DFT results

compound & symmetry & case & method & remark & result \\
\hline
Cd3Zn4S3Te4 & R3m & As substituting for Te (next to 1 Cd and 3 Zn), 1 in 12 & HSE06 & doubtful: the run may have ended in a false, metastable or unconverged electronic or spin state & computed maximum gap around the Fermi energy 0.671 eV; computed occupied-unoccupied gap 0.000 eV; net magnetic moment of the simulation cell (spin only) 0.000 μB; highest spin magnetic moment among all atomic sites 0.097 μB \\
Ga$_2$In$_4$P$_3$Sb$_3$ & P1, No. 1 & Al atom occupying an In lattice site (Al$_\text{In}$) (site 2 of 2), 1 of 8 replaced & B1WC & - & computed maximum gap around the Fermi energy 0.933 eV; computed occupied-unoccupied gap 0.933 eV \\